DFT results

[transition-state theory on rev-vdW-DF2//r²SCAN+rVV10] α-cristobalite SiO2(101) with 4.9 single silanols per nm², reaction O-Mg(EtCp)* + O3 → O-Mg(EtCpO3)* (oxidant's insertion; following O-H* + Mg(EtCp)2 → O-Mg(EtCp)* + EtCpH; the grafted Mg is bonded to one O and one OH of the surface), 1.63 nm² cell (remark: not checked against measurements; one determinant describes ozone poorly): log10 of the rate constant of crossing the barrier in s⁻¹ (from the adsorbed state, 300 °C) = 7.8, log10 of the rate constant of crossing the barrier in s⁻¹ (from the adsorbed state, 400 °C) = 8.3